DFT results

PbAl2S4 in No. 82 by r2SCAN+rVV10 -> net moment 0.0 μB/atom
Ti2MoCd in Cmmm by r2SCAN+rVV10 -> net moment 0.0 μB/atom
LiAu2In in Fm-3m by DFT (r2SCAN) -> net moment 0.0 μB/atom
TlAsO3 in Pma2 by hybrid DFT (HSE06) -> net moment 0.0 μB/atom
YOCl in R-3m by r2SCAN+rVV10 -> net moment 0.0 μB/atom
KBa4Nb3S12 in No. 4 by r2SCAN+rVV10 -> net moment 0.0 μB/atom
ZrOSe in No. 166 by r2SCAN+rVV10 -> net moment 0.0 μB/atom
ZnN4H8Cl2 in C2/m by r2SCAN+D4 -> net moment 0.0 μB/atom
LiCdSb in F-43m by r2SCAN+rVV10 -> net moment 0.0 μB/atom
Li8Zr5S14 in No. 12 by DFT (r2SCAN) -> net moment 0.0 μB/atom
I in No. 63 by r2SCAN+rVV10 -> net moment 0.0 μB/atom
Zr2SI2 in No. 164 by DFT (PBE) -> net moment 0.0 μB/atom
YBiTe8 in No. 99 by rev-vdW-DF2 -> net moment 0.0 μB/atom
CsAgS in No. 63 by r2SCAN+rVV10 -> net moment 0.0 μB/atom
ZrV2O6F2 in No. 12 by r2SCAN+rVV10 -> net moment 0.0 μB/atom
YZnGe in No. 194 by DFT (r2SCAN) -> net moment 0.0 μB/atom